## LaCaSi2 in Cmcm
PET-OMAD-S (machine-learned potential) results
bulk modulus: 54 GPa

## Lu2BaS4 in Fd-3m
PBEsol results
lowest optical phonon at the zone centre (negative if imaginary): 52.18 cm⁻¹
mean electronic relative permittivity: 5.422
long-wavelength refractive index (mean over directions): 2.328
birefringence (extraordinary less ordinary index): 0.000

## MgCaSe2 in R-3m
SevenNet-l3i5 (machine-learned potential) results
volume: 23.7 Å³/atom

## NiRh2ScB in P4/mmm
PBEsol results
lowest optical phonon at the zone centre (negative if imaginary): 109.5 cm⁻¹

## Mg2CaP2 in P-3m1
PET-MAD-S 1.6 (machine-learned potential) results
mean lattice thermal conductivity at 300 K: 7.909 W/(m K)
lattice thermal conductivity across the c axis at 300 K: 8.511 W/(m K)
lattice thermal conductivity along the c axis at 300 K: 6.706 W/(m K)
mean lattice thermal conductivity at 300 K with a single isotope of each element: 8.114 W/(m K)

## Al2InP2Sb in Cm
PET-OMat-S (machine-learned potential) results
formation energy: -0.34 eV/atom

## InGa2AlP4 in C2/m
MACE-MPA-0 (machine-learned potential) results
volume: 17.9 Å³/atom

## Hf2MgC in P63/mmc
SCAN results
density of states within about 0.2 eV of the Fermi level: 0.583 states/eV per atom